Relaxed structures from a DFT study of these cases:
- an O vacancy with added H near the interface of Si4O5N2 on Si(001)
- an O vacancy near the interface of Si4O5N2 on Si(001)

They can include metastable forms and reference structures, such as a clean host or a free molecule. Learned potentials proposed many of the starting structures, and made any amorphous part.

A periodic cell (H7N22O53Si154, net moment 1 μB), relaxed in HSE06:
236
Lattice="11.5491 0 0 0 11.5491 0 -0.5436 -0.5228 28.8671" pbc="T T T"
O 10.899 7.297 0.16
O 0.395 11.337 0.33
O 3.312 11.294 0.354
Si 4.483 7.46 0.463
Si 10.303 11.415 0.527
Si 9.319 3.839 0.576
Si 4.958 11.256 0.625
Si 2.211 3.593 0.666
Si 5.223 3.456 0.837
Si 9.467 7.453 1.01
Si 2.24 7.564 1.048
Si 1.851 11.337 1.138
O 5.614 7.935 1.563
Si 9.573 1.786 1.831
Si 9.564 9.567 1.986
Si 5.49 1.539 2.084
Si 1.795 5.512 2.066
Si 1.858 1.828 2.221
Si 9.389 5.512 2.238
Si 5.56 9.496 2.165
Si 5.564 5.233 2.301
Si 1.814 9.404 2.393
Si 7.584 1.699 3.262
Si 11.375 1.846 3.415
Si 7.596 9.565 3.367
Si 11.405 5.534 3.458
Si 11.344 9.434 3.537
Si 3.721 1.712 3.615
Si 3.641 5.531 3.554
Si 7.486 5.537 3.559
Si 3.741 9.472 3.676
Si 7.547 3.57 4.807
Si 11.365 7.476 4.833
Si 7.528 7.578 4.759
Si 7.568 11.425 4.783
Si 11.377 11.43 4.785
Si 3.705 3.647 4.941
Si 11.392 3.672 4.883
Si 3.705 7.479 4.901
Si 3.686 11.384 4.982
Si 5.657 3.642 6.234
Si 9.452 3.64 6.216
Si 1.743 7.505 6.206
Si 5.65 7.526 6.208
Si 9.432 7.505 6.176
Si 1.711 11.394 6.216
Si 5.666 11.394 6.21
Si 9.473 11.405 6.171
Si 1.756 3.645 6.261
Si 1.724 9.456 7.535
Si 9.459 9.461 7.521
Si 1.744 1.727 7.607
Si 5.634 1.73 7.596
Si 9.472 1.73 7.592
Si 1.755 5.596 7.592
Si 5.659 5.596 7.57
Si 9.435 5.591 7.562
Si 5.627 9.461 7.559
Si 3.69 1.723 8.925
Si 7.544 1.727 8.949
Si 3.707 5.61 8.927
Si 11.368 5.604 8.941
Si 3.659 9.476 8.876
Si 7.548 9.471 8.916
Si 11.374 9.47 8.908
Si -0.162 1.724 8.964
Si 7.545 5.606 8.962
Si 7.531 -0.184 10.331
Si -0.161 3.657 10.289
Si 3.693 3.651 10.262
Si 7.53 3.654 10.278
Si -0.162 7.569 10.274
Si 3.668 7.578 10.258
Si 7.541 7.564 10.285
Si -0.159 11.356 10.333
Si 3.668 11.358 10.293
Si 1.779 3.637 11.636
Si 9.449 3.621 11.613
Si 5.606 3.664 11.629
Si 5.59 7.647 11.611
Si 9.473 7.595 11.63
Si 1.776 -0.191 11.702
Si 5.572 -0.179 11.67
Si 9.464 -0.173 11.691
Si 1.755 7.547 11.659
Si 9.491 5.597 12.832
Si 5.542 5.678 12.84
Si 5.568 1.744 13.02
Si 1.761 5.572 12.959
Si 1.752 1.742 13.065
Si 9.449 1.746 13.058
Si 1.81 9.445 13.09
Si 5.621 9.508 13.118
Si 9.453 9.48 13.083
Si 7.522 5.763 14.027
Si -0.208 5.431 14.246
Si 3.7 5.661 14.302
Si -0.18 1.705 14.442
Si 7.485 1.716 14.382
Si 3.679 1.803 14.439
Si -0.148 9.412 14.406
Si 3.718 9.447 14.534
Si 7.559 9.617 14.521
Si 7.332 3.855 15.28
Si -0.124 7.353 15.531
Si 7.532 7.532 15.576
Si 3.612 3.802 15.743
Si -0.184 -0.237 15.81
Si 3.733 -0.107 15.819
Si -0.266 3.613 15.833
Si 3.741 7.457 15.866
Si 7.616 -0.016 16.062
Si 9.062 3.86 16.751
Si 5.623 4.442 16.787
Si 9.482 7.072 16.772
Si 5.786 6.791 16.941
Si 1.692 6.87 16.923
Si 1.745 0.192 17.02
H 1.73 1.692 17.006
Si 1.702 4.369 17.058
Si 5.569 -0.035 17.321
N 9.283 5.425 17.422
Si 9.678 -0.032 17.474
O 8.287 2.756 17.769
O 1.393 7.833 18.227
O 5.346 10.123 18.22
O 6.03 3.951 18.334
N 5.636 1.35 18.434
N 9.749 7.64 18.406
O 9.469 10.239 18.45
O 10.233 1.126 18.529
O 1.969 3.717 18.548
O 6.288 6.982 18.497
Si 6.889 2.601 18.602
Si 9.683 6.019 18.954
Si 1.835 -0.038 19.357
Si 9.377 8.947 19.414
O 11.111 5.461 19.471
N 3.548 -0.089 19.621
O 3.408 8.681 19.58
Si 4.415 9.956 19.563
Si 1.803 8.381 19.684
Si 4.527 1.334 19.798
N 1.032 1.499 19.947
Si 7.129 7.084 19.881
Si 10.856 1.33 20.034
Si 1.908 3.052 20.028
N 7.79 8.686 20.011
N 1.177 9.999 20.036
O 7.394 2.326 20.104
N 8.471 5.949 20.134
N 3.467 2.536 20.572
O 1.342 7.116 20.679
O 10.37 9.036 20.747
O 7.542 -0.285 20.822
Si 0.429 5.72 20.821
O 5.403 9.723 20.818
O 10.591 -0.005 20.89
O 10.138 2.495 20.912
H 6.128 6.864 20.929
O 1.31 4.312 20.968
Si 7.005 9.76 21.072
Si 7.032 1.203 21.236
Si -0.107 10.206 21.164
N 5.354 1.185 21.346
Si 8.999 5.669 21.738
N 10.734 5.897 22.036
H 2.9 0.534 22.096
Si 3.865 1.635 22.077
O 8.622 4.175 22.218
Si 9.237 2.688 22.27
O 7.974 1.678 22.458
O 8.077 6.707 22.574
O 7.306 9.284 22.602
O 0.542 10.417 22.646
Si 7.209 7.838 23.323
O 5.623 7.452 23.367
O 3.928 2.088 23.643
O 10.133 2.474 23.587
H 1.296 4.852 23.718
Si 10.934 6.204 23.723
O 10.746 7.786 24.064
Si 0.982 10.933 24.145
N 0.842 5.526 24.317
O 3.206 8.103 24.314
O 2.475 0.005 24.372
H 7.043 4.429 24.371
O 9.628 5.574 24.47
O 0.01 0.576 24.614
Si 4.691 7.555 24.684
Si 3.561 1.093 24.919
N 7.803 7.789 24.931
Si 10.462 1.697 24.96
N 0.841 9.511 25.083
N 7.096 5.006 25.197
Si 8.369 6.137 25.325
Si 10.875 8.787 25.338
O 4.895 0.318 25.414
O 4.602 6.085 25.397
Si 2.171 8.55 25.504
O 9.76 9.943 25.459
O 9.198 0.953 25.645
N 5.349 8.679 25.806
O 10.997 2.804 25.996
Si 1.34 5.61 25.967
Si 7.026 8.876 26.046
N 7.253 10.598 26.047
O 3.04 2.013 26.146
Si 5.726 5.207 26.193
O 1.806 7.14 26.224
Si 8.884 11.045 26.276
O 2.474 4.53 26.379
O 2.928 9.523 26.533
Si 5.906 -0.029 26.652
O 10.871 7.935 26.708
N 5.096 3.731 26.8
Si 3.4 3.357 27.016
N -0.007 5.29 27
N 8.848 6.203 26.95
Si 4.385 9.2 27.119
O 6.441 1.349 27.313
Si -0.379 3.646 27.356
Si 10.444 6.539 27.423
O 6.264 6.061 27.488
O 7.411 8.412 27.56
Si 6.085 2.814 27.93
N 5.067 10.593 27.864
O 9.217 11.018 27.866
Si 7.614 6.838 27.967
O 0.767 2.882 28.19
O 4.168 8.02 28.159
O 9.933 3.614 28.362
O 7.474 3.444 28.459
H 1.15 7.238 28.563
N 3.212 3.118 28.748
H 4.222 5.593 28.803

A periodic cell (H7N22O53Si154, charge -1), relaxed in HSE06:
236
Lattice="11.5491 0 0 0 11.5491 0 -0.5436 -0.5228 28.8671" pbc="T T T"
O 10.931 7.301 0.185
O 0.398 11.333 0.34
O 3.311 11.334 0.355
Si 4.709 7.278 0.526
Si 10.309 11.413 0.54
Si 9.312 3.848 0.587
Si 4.957 11.296 0.628
Si 2.203 3.575 0.679
Si 5.202 3.497 0.867
Si 9.495 7.453 1.032
Si 2.421 7.492 1.068
Si 1.858 11.316 1.148
O 5.941 8.094 1.39
Si 9.574 1.79 1.839
Si 9.581 9.569 2.005
Si 5.485 1.569 2.079
Si 1.805 5.489 2.091
Si 5.448 5.479 2.059
Si 5.638 9.544 2.098
Si 1.86 1.806 2.236
Si 9.359 5.514 2.256
Si 1.857 9.35 2.355
Si 7.575 1.714 3.261
Si 11.377 1.838 3.423
Si 7.613 9.604 3.385
Si 11.395 5.523 3.451
Si 7.362 5.569 3.454
Si 11.39 9.419 3.518
Si 3.727 1.684 3.625
Si 3.668 5.461 3.553
Si 3.795 9.418 3.62
Si 7.516 7.576 4.723
Si 7.511 3.623 4.757
Si 11.368 7.467 4.825
Si 11.396 11.413 4.778
Si 7.588 11.451 4.796
Si 11.383 3.669 4.883
Si 3.709 7.436 4.872
Si 3.701 3.613 4.959
Si 3.714 11.329 4.952
Si 9.42 7.504 6.149
Si 5.657 3.63 6.235
Si 9.422 3.659 6.182
Si 1.753 7.494 6.19
Si 5.648 7.52 6.19
Si 1.737 11.375 6.198
Si 5.675 11.387 6.208
Si 9.492 11.409 6.171
Si 1.75 3.632 6.261
Si 9.432 5.597 7.548
Si 1.728 9.442 7.525
Si 9.456 9.455 7.508
Si 1.749 1.71 7.596
Si 5.639 1.72 7.596
Si 9.468 1.746 7.572
Si 1.757 5.59 7.584
Si 5.659 5.593 7.56
Si 5.63 9.45 7.551
Si -0.163 1.724 8.949
Si 3.692 1.718 8.921
Si 7.549 1.718 8.945
Si 3.709 5.605 8.921
Si 11.367 5.601 8.929
Si 3.661 9.47 8.869
Si 7.549 9.463 8.91
Si 11.373 9.462 8.896
Si 7.545 5.602 8.954
Si 3.694 3.647 10.258
Si 7.533 3.648 10.271
Si -0.158 3.655 10.28
Si -0.163 7.564 10.267
Si 3.669 7.574 10.254
Si 7.542 7.558 10.282
Si -0.165 11.353 10.319
Si 3.667 11.352 10.289
Si 7.533 11.357 10.328
Si 1.78 3.636 11.633
Si 9.452 3.615 11.607
Si 5.608 3.659 11.625
Si 5.591 7.642 11.609
Si 9.474 7.589 11.627
Si 1.771 -0.193 11.693
Si 5.572 -0.184 11.667
Si 9.465 -0.181 11.688
Si 1.755 7.543 11.654
Si 9.493 5.591 12.83
Si 5.544 5.673 12.839
Si 5.569 1.739 13.018
Si 1.761 5.569 12.958
Si 1.751 1.739 13.061
Si 9.449 1.741 13.055
Si 1.807 9.442 13.086
Si 5.621 9.503 13.116
Si 9.454 9.473 13.082
Si 7.524 5.758 14.027
Si -0.208 5.428 14.248
Si 3.701 5.657 14.302
Si -0.181 1.701 14.442
Si 7.486 1.712 14.382
Si 3.678 1.799 14.437
Si -0.149 9.407 14.408
Si 3.717 9.444 14.531
Si 7.559 9.611 14.521
Si 7.334 3.851 15.282
Si -0.124 7.349 15.536
Si 7.535 7.526 15.579
Si 3.611 3.797 15.743
Si -0.186 -0.24 15.813
Si 3.731 -0.111 15.819
Si -0.266 3.61 15.834
Si 3.741 7.453 15.867
Si 7.614 -0.021 16.063
Si 9.062 3.857 16.756
Si 5.623 4.438 16.788
Si 9.482 7.067 16.78
Si 5.788 6.787 16.946
Si 1.693 6.867 16.927
Si 1.744 0.186 17.025
H 1.73 1.686 17.013
Si 1.702 4.365 17.061
Si 5.566 -0.039 17.323
N 9.282 5.42 17.433
Si 9.676 -0.036 17.48
O 8.286 2.751 17.771
O 1.395 7.83 18.232
O 5.343 10.12 18.224
O 6.031 3.946 18.336
N 5.633 1.346 18.436
N 9.746 7.636 18.415
O 10.23 1.121 18.537
O 6.292 6.978 18.501
O 9.468 10.234 18.455
Si 6.888 2.594 18.603
O 1.967 3.714 18.552
Si 9.679 6.015 18.966
Si 1.833 -0.043 19.363
Si 9.375 8.944 19.424
O 11.108 5.46 19.484
N 3.546 -0.093 19.624
O 3.407 8.678 19.586
Si 4.414 9.953 19.569
Si 1.801 8.377 19.691
Si 4.524 1.331 19.802
Si 7.127 7.081 19.892
Si 10.853 1.326 20.043
N 1.029 1.496 19.952
Si 1.905 3.049 20.033
N 7.788 8.684 20.021
N 1.176 9.995 20.044
O 7.394 2.317 20.104
N 8.468 5.947 20.145
N 3.465 2.533 20.574
O 1.34 7.113 20.685
O 7.54 -0.29 20.832
Si 0.423 5.718 20.837
O 10.37 9.034 20.754
O 5.402 9.721 20.823
O 10.591 -0.01 20.896
O 10.135 2.49 20.92
H 6.119 6.863 20.932
O 1.304 4.307 20.972
Si 7.004 9.754 21.087
Si 7.031 1.199 21.242
Si -0.106 10.202 21.178
N 5.353 1.183 21.346
Si 8.994 5.673 21.756
N 10.73 5.9 22.049
H 2.9 0.53 22.093
Si 3.865 1.631 22.083
O 8.621 4.173 22.223
Si 9.236 2.687 22.283
O 7.972 1.678 22.462
O 8.065 6.714 22.576
O 7.303 9.281 22.614
O 0.542 10.413 22.656
O 5.623 7.458 23.401
Si 7.208 7.839 23.353
O 3.93 2.082 23.644
O 10.133 2.467 23.595
Si 10.931 6.203 23.742
H 1.207 4.757 23.763
O 10.758 7.784 24.087
Si 0.988 10.929 24.161
N 0.835 5.514 24.319
O 3.22 8.107 24.335
O 2.481 0.004 24.369
H 7.037 4.428 24.421
O 9.611 5.578 24.469
O 0.015 0.578 24.618
Si 4.696 7.549 24.73
Si 3.57 1.085 24.928
Si 10.463 1.693 24.974
N 7.809 7.793 24.952
N 0.853 9.513 25.098
N 7.095 5.012 25.241
O 4.907 0.307 25.402
O 4.604 6.074 25.424
Si 8.371 6.14 25.358
Si 10.888 8.787 25.363
Si 2.185 8.549 25.529
O 9.77 9.942 25.473
O 9.198 0.944 25.648
N 5.349 8.647 25.873
O 10.992 2.805 26.004
Si 1.342 5.597 25.974
Si 7.024 8.87 26.08
N 7.252 10.591 26.056
O 3.05 1.999 26.152
Si 5.723 5.208 26.244
O 1.797 7.129 26.21
O 2.458 4.491 26.348
Si 8.882 11.038 26.29
O 2.942 9.508 26.561
Si 5.898 -0.038 26.663
O 10.889 7.941 26.733
N 5.095 3.722 26.815
Si 3.398 3.351 27.029
N -0.002 5.284 27.01
N 8.867 6.213 26.973
Si 4.379 9.157 27.204
O 6.43 1.343 27.318
Si -0.384 3.644 27.372
O 6.286 6.07 27.526
Si 10.466 6.542 27.451
O 7.445 8.421 27.585
N 5.065 10.597 27.873
O 9.221 11.021 27.877
Si 6.066 2.8 27.963
Si 7.638 6.848 28.003
O 0.738 2.86 28.213
H 3.965 5.722 28.333
O 4.118 8.048 28.286
O 9.914 3.629 28.36
O 7.465 3.427 28.473
H 1.284 7.14 28.597
N 3.192 3.091 28.746
